Formula, Symmetry, Theory, Cell volume per atom [Å³/atom]
MgAg2, P63/mmc, EAM (force field), 19.5